{"formula": "InSbTe2", "sg": "P4/mmm", "case": "Si substituting for Sb, 1 in 8", "xc": "GGA-PBEsol", "calculated E_LUMO − E_HOMO [eV]": 0.000}
{"formula": "barium germanide Ba3Ge4", "sg": "Cmmm", "xc": "HSE06 hybrid DFT", "calculated E_LUMO − E_HOMO [eV]": 0.029}